| Compound | Symmetry | Functional | Remark | Energy of mixing from AgInS2 and AgInSe2 in the Pna21 structure [meV/atom] |
|---|---|---|---|---|
| Ag4In4Se3S5 | P1 | DFT-HSE06 | - | 4.015 |
| Ag4In4Se5S3 | P1 | HSE12s | doubtful: it includes the strain energy of another functional's geometry | 2.546 |